When the gas-phase ion-pair formation e⁻ + MnCp(CO)(SMe2) → Mn(CO)(SMe2)⁺ + Cp⁻ + e⁻ is calculated with r²SCAN-D4//ωB97X-D3(BJ) (remark: not checked against measurements), the 0 K thermochemical limit for the reaction is 7.63 eV.

When the reaction Mg* + 2 F* + 2 CH3SH(g) → Mg vacancy + Mg(SCH3)2(g) + 2 HF(g) at a top Mg atom (originally bonded to 5 F) on MgF$_{2}$ surface with (110) orientation (1.58 nm² cell) is calculated with ωB97M-V//r²SCAN+rVV10 (remark: r2SCAN+rVV10 missed its lab check on which materials etch), the net reaction energy per atom removed is 7.37 eV.

When polar orthorhombic (Pca21) HfO$_{2}$ with Pr on 12.5% of the cation sites and compensating vacancies on 3.12% of the O sites (stress-free, one quasi-random Hf28Pr4O62 cell, lowest unconstrained path found for polarization reversal in 32 formula units) is calculated with r²SCAN+rVV10 (remark: not checked against measurements; the polar phase is strongly distorted), the polarization switching barrier is 61.5 meV per formula unit.

We ran r²SCAN ΔSCF on HSE06 geometries on an O atom (bonded to 1 H at 0.98 Å, 1 Zn at 1.99 Å and 1 Hf at 2.12 Å; bonded to the added H; 0.1 Å into the amorphous HfO2 from the interface) at an O vacancy with added 2 H (charge +4; at the interface) in a stack of amorphous HfO2 on amorphous In3GaZn2O8 (remark: atoms' shifts narrowly missed their lab check; one small model of the interface; includes a wider rearrangement of the stack; the passivant doesn't stay bonded at the defect) and found that its O 1s core-level shift (CLS) referenced to the same atom in the defect-free cell is 2.26 eV.

We ran rev-vdW-DF2 on the reaction Ru(tmm)(CO)3* → Ru(CO)3* + tmm* on Al-terminated RuAl(100) precovered with 6.2 CH3 per nm² (1.61 nm² cell, tmm: trimethylenemethane) (remark: a lower path may have been missed; DFT didn't follow the whole path; the saddle is mainly another motion than the bond's breaking) and found that its d(Ru–C) at the transition state for the bond being cleaved is 3.75 angstrom, its modulus of the imaginary harmonic frequency of the transition structure on a rigid slab is 63 cm-1, its transition-state net Bader charge of the adsorbate is -2.70 e and its ZPE difference between transition state and initial state is -0.10 eV.

We ran PBEsol ΔSCF on r²SCAN+rVV10 geometries on a surface O atom (bonded to 3 La, and to Si of the adsorbate; 0.5 Å above the adsorbate-free surface's top heavy atom) beside reacted SiHMe3 (split into C3H9Si (on O) and H (on La)) on clean h-La$_{2}$O$_{3}$(0001) surface (coverage 0.83 per nm²) (remark: its lab check passed, but had no case like this; other products may be lower; a little less sure, as it converged slowly) and found that its O 1s core-level binding energy (CLBE, from the surface's pre-adsorption vacuum level, aligned to one measured peak) is 535.20 eV.

We ran HSE06+rVV10 on r²SCAN+rVV10 geometries on single Sc atom on free-standing monolayer 1H-MoSe$_{2}$ with one Se of the top layer substituted by O (remark: the same calculation in r2SCAN+rVV10 missed its lab check) and found that its E$_{sheet}$ + E$_{free}$ atom − E$_{sheet}$+atom at the most stable site is 3.73 eV, its energy of the transition state for crossing the sheet, with the free atom as zero is -0.90 eV, its most favourable site energy, adatom on the perfect sheet taken as zero is -2.12 eV and its energy at the through-sheet saddle point with respect to an adatom on the defect-free sheet is 0.71 eV.

When aqueous Ge-O scission with HCl as the etching species (Ge(OH)-OGeOH cluster for GeO) (3 further explicit waters, etchant at 1 mol/L, its parts already together, an alternative to the lowest path found, associative path) is calculated with r²SCAN-D4/SMD//B3LYP-D4 (remark: this method missed its lab check; rough, as a constrained structure stands in for a saddle), the Gibbs free energy of activation ΔG‡ at 25 °C for the greatest climb from the reactants or any previously reached minimum is 28.7 kJ/mol.

When Mg-Si co-doped wurtzite Al$_{0.67}$Sc$_{0.33}$N with 8.33% Mg and 8.33% Si on the cation sites (stress-free, one quasi-random Al24Sc16Si4Mg4N48 cell, uniform polarization reversal through the layered hexagonal structure) is calculated with DFT (PBEsol) (remark: not checked against measurements), the polarization switching barrier is 61.9 meV per formula unit, the ΔE(reversed − initial), same dopant site occupancy is 4.7 meV per formula unit and the half the switched polarization along c is 108.1 μC/cm2.

We ran PBEsol on HSE06 geometries on the Zr-N pair ($\mathrm{Zr_{Hf}}$–$\mathrm{N_{O}}$) in monoclinic hafnium dioxide (P2$_{1}$/c) (charge 0, spin 1/2, on the O site with 3 Hf at a mean 2.08 Å, about C1 symmetry, nucleus: Zr with 6 O at 2.04 to 2.25 Å and 1 N at 2.19 Å, part of the defect, 2.19 Å from the atom with the most spin) (remark: this charge is never the stable one; the isotropic part lacks core polarization) and found that its ⁹¹Zr dipolar hyperfine term T (A∥ = a$_{iso}$ + 2T) is 0.41 MHz.

When ML GeS (structure type: SnS) (at -1% biaxial strain, in a form that is relaxed from a start with the two planes slid opposite ways, and the metals close together between the chalcogens, on the polar form's lattice) is calculated with DFT-LDA (remark: not checked against measurements; the gap closes, so it's sensitive to the k-mesh), the relative energy E$_{rel}$ with the polar configuration as reference is 133.43 meV per 4-atom cell.

We ran HSE06-D3(BJ)//r²SCAN+rVV10 on the etch step H2O2(g) → H2O (near the surface, with no covalent bond to it) + O (on a further Ge and a further Si), with the surface's Ge-Si parted (the first reaction of H2O2 near the Si-Ge dimer bond of (*GeH)(*Si)2SiH) on Si$_{0.5}$Ge$_{0.5}$(100)-2×1 with one H saturating the dangling bond of each dimer atom (near the site: one Ge that starts bonded to H at 1.54, Si at 2.40, Si at 2.46 and Ge at 2.44 Å, 1.22 nm² cell) (remark: its k-points omit Γ, so the gap may be too wide; one random arrangement of the alloy) and found that its theoretical initial thin-slab band gap including surface states is 2.07 eV, its slab HOMO energy vs. vacuum before the reaction step is -5.24 eV, its slab LUMO energy vs. vacuum before the reaction step is -3.17 eV, its theoretical thin-slab energy gap at the reaction saddle point, taking surface states into account is 1.48 eV and its theoretical E$_{g}$ of the thin slab with adsorbed products, surface states included is 2.07 eV.

When the reaction 13 Al(C2H5)3(g) + 5 Ni(CH2CHCH2)2(g) → Ni5Al3(s) + 10 Al(CH2CHCH2)(C2H5)2(g) + 19/2 C2H4(g) + 19/2 C2H6(g) is calculated with ωB97M-V with measured sublimation enthalpies and rev-vdW-DF2's formation energy of the solid (remark: this method missed its lab check), the enthalpy of reaction at 298 K is -10.53 eV.

We ran RPBE//r²SCAN+rVV10 on the reaction In(OiPr)3* → In vacancy + In(OiPr)3(g) at a top In atom (originally bonded to 6 F) on InF3(01-12) (1.17 nm² cell) (remark: not checked against measurements; a state may be metastable) and found that its etch product desorption energy is 1.66 eV.

We ran ωB97M-V//r²SCAN+rVV10 on the etch step (*O)3SiF + HF(g) + HF(g) → (*O)2SiF2 + *OH + HF(g) (HF breaking the Si-O back bond, with a second HF as the proton's relay) on a-SiO$_{2}$, surface OH number density = 4.1 per nm² (at a site where one Si atom starts bonded to F at 1.59, O at 1.60, O at 1.62, O at 1.63 Å, 1.45 nm² cell) (remark: not checked against measurements; one patch of a glass that a learned potential made; one site of one small amorphous model; the reference surface relaxed to a lower form; the surface is metastable, as it has a lower form) and found that its E$_{ads}$ of both molecules together before reaction (negative if bound) is -1.07 eV, its ΔE (separated reactants → separated products) is -1.08 eV, its reaction energy ΔE = E(separated products) − E(separated reactants), best site found is -1.61 eV and its final-state energy before desorption, relative to the separated reactants is -1.47 eV.

When a single Cu adatom on monolayer h-BN under 1.5% of biaxial tension is calculated with DFT (PBEsol) (remark: the same calculation in r2SCAN+rVV10 missed its lab check on barriers), the E$_{d}$ (hopping, easiest direction) is 0.128 eV.

We ran HSE06//r²SCAN+rVV10 on I adsorbed on clean Si(100)-p(2×2) with tilted dimers, 13.5 atoms/nm² (1.18 nm² cell) (remark: a rebuilt layer, which a real surface needn't reach; r2SCAN+rVV10 missed its lab check on level shifts) and found that its E$_{HOMO}$ of the slab's top half (vs. vacuum level) is -5.69 eV and its conduction band minimum of the slab's upper half relative to vacuum is -4.61 eV.

When carborundum (P6$_{3}$mc) (6H polytype, in tension along [0001], other stresses relaxed) is calculated with r2SCAN meta-GGA, the strain perpendicular to both the pulling direction and [2$\bar{1}$$\bar{1}$0] at 1% axial extension is -0.1 %, the strain perpendicular to both the pulling direction and [2$\bar{1}$$\bar{1}$0] at 2.5% axial extension is -0.2 %, the strain perpendicular to both the pulling direction and [2$\bar{1}$$\bar{1}$0] at 5% axial extension is -0.3 %, the strain perpendicular to both the pulling direction and [2$\bar{1}$$\bar{1}$0] at 7.5% axial extension is -0.4 %, the strain perpendicular to both the pulling direction and [2$\bar{1}$$\bar{1}$0] at 10% axial extension is -0.4 % and the strain perpendicular to both the pulling direction and [2$\bar{1}$$\bar{1}$0] at 12.5% axial extension is -0.4 %.

When vacancy-mediated migration of Ti in trinickel silicide (Pm$\bar{3}$m) (on Ni's site, paired with a vacancy of Ni) is calculated with r2SCAN meta-GGA (remark: this method missed its lab check; an upper bound), the diffusion activation energy at constant vacancy concentration is 0.98 eV.

When an O atom (bonded to 2 In and 2 Zn; to 1 In and 2 Zn without the defect; 3.76 Å from the defect) at an O vacancy (charge 0; the missing O was bonded to 4 Zn; nearest metals Zn at 1.2 Å, Zn at 1.5 Å, Zn at 2.6 Å, Zn at 3.0 Å and Zn at 3.0 Å) in amorphous In-Zn oxide (In:Zn = 1:3) is calculated with r2SCAN meta-GGA (remark: not checked against measurements; a learned potential made the glass; it may ionize in a larger cell; includes a lasting rearrangement of the glass; with the core hole its sign may differ), the O 1s XPS binding energy shift (initial-state approximation) referenced to the mean of all O sites in the defect-free film is -0.06 eV and the O 1s BE shift (initial state only, same atom, defective minus pristine) is 0.28 eV.

We ran HSE06 hybrid DFT on the W-Sr pair ($\mathrm{W_{Hf}}$–$\mathrm{Sr_{Hf}}$) in ordered Hf$_{0.5}$Zr$_{0.5}$O$_{2}$ (Pc) (an ordered alloy, in its lowest form at each charge) (remark: its two charges lie on unlike sites or axes; not checked against measurements) and found that its (-1/-2) charge transition level above the VBM is 3.93 eV, its rate of change with pressure of E$_{T}$ − E$_{V}$ for the (-1/-2) level is 15 meV/GPa and its d(E$_{C}$ − E$_{T}$)/dp, -1/-2 level is -4 meV/GPa.

We ran HSE06 hybrid DFT on La on Al's site in alpha-Al2O3 (R-3c) (in its lowest form at each charge) (remark: the supercell may bias an open shell's anisotropy; not checked against measurements) and found that its sensitivity of the defect formation energy to biaxial tensile strain in the (001) plane, charge state +1, electron chemical potential at the VBM is -486 meV/%, its lowest slope of formation energy vs. tensile strain among defect orientations, uniaxial stress along [100], charge +1, Fermi level at the valence band maximum is -201 meV/% and its max. dE_f/dε over orientations (uniaxial stress ∥ [100], tensile ε > 0, q = +1, E$_{F}$ = E$_{VBM}$) is -147 meV/%.

We ran r²SCAN+rVV10 on the reaction Sn-O + NH3 → Sn-NH2 + H-O of one molecule with one Sn-O bond in amorphous ZnSnO3 (at one 2.04 Å bond picked as typical, with the attacked Sn bonded to 6 O, and the leaving O to 2 Sn and 1 Zn at angles of 127° and 128° to the bond, in the product) (remark: a learned potential made the glass; other bonds change too) and found that its Sn–O distance (attacked atom to leaving atom) is 3.44 angstrom, its r(Sn_attacked–N_molecule) is 2.25 angstrom, its distance d(N–H) between the molecule's N and the H being transferred is 2.66 angstrom and its interatomic distance between the departing O and the migrating H is 1.00 angstrom.

We ran LAK on r²SCAN geometries on a Zn atom (bonded to 4 O and 1 H; to 4 O without the defect; 1.82 Å from the defect) at interstitial H (charge -1; as H on metal; nearest metals Ga at 1.6 Å, Zn at 1.8 Å, Ga at 2.9 Å, Ga at 3.2 Å and In at 3.4 Å) in amorphous In-Ga-Zn oxide (In:Ga:Zn = 3:2:1) (remark: such values missed their lab check; a learned potential made the glass; usually not the lowest form at this charge) and found that its ⁶⁷Zn quadrupolar coupling constant C_Q is 7.6 MHz.